ZrS2I2 [C2/m, No. 12]; DFT (LDA); hole effective mass mh* harmonically averaged over directions: 2.137 m_e
SnGe6Se2S3Te2 [Imm2, No. 44]; hybrid DFT (HSE06) (remark: doubtful: it includes the strain energy of another functional's geometry); mixing enthalpy with respect to Imm2 SnGe6Se5Te2 and Imm2 SnGe6S5Te2: 6.317 meV atom⁻¹
Bi2NiF8, two-dimensional (2D) nanosheet; HISS; ionization potential: 10.1 eV
(110) L21 AlNi2Hf surface, thickness t = 10.6 Å; DFT (r2SCAN); workfunction: 4.2 eV
W3NbTa2 [Cmmm, No. 65]; DFT (r2SCAN); lattice parameter a: 4.573 Å; unit cell dimension b: 13.67 Å; lattice parameter c: 6.446 Å
(100) Au2SrSiSe4 surface [I222, No. 23], thickness t = 16.4 Å; DFT (PBEsol); γ_surf: 0.5 J/m^2
Bi3Nb4Sc4As [Amm2, No. 38]; r2SCAN-L (remark: doubtful: it includes the strain energy of another functional's geometry); mixing enthalpy with respect to I4/mmm ScNbBi and I4/mmm ScNbAs: 38.62 meV atom⁻¹
Mo3Ti [Fm-3m, No. 225]; DFT (PBEsol); ΔEf: -0.1 eV per atom
ordered Ga0.2Al0.8P0.4As0.6 [R3m, No. 160], neutral antisite P on the As sublattice (site 2 of 3), cell size N_atoms = 70; DFT (r2SCAN); mean outward relaxation of the nearest neighbours around the defect: -0.060 Å; largest host-atom relaxation distance: 0.062 Å
Rh4TiCa2As3 [P-4m2, No. 115], neutral interstitial Ca, 30-site supercell, all Δμ = 0 relative to the elemental phases; BEEF-vdW (remark: doubtful: it includes the strain energy of another functional's geometry); formation energy E_f: 3.5 eV
(10-10) IrLa surface [P63/mmc, No. 194], thickness t = 7.7 Å; DFT (PBEsol); DOS near EF (about ±0.2 eV): 0.463 states/eV per atom
(100) AlGa2LaMg surface [I-4m2, No. 119], thickness t = 4.3 Å; hybrid DFT (HSE06) (remark: doubtful: it includes the strain energy of another functional's geometry); γ_surf: 1.1 J/m^2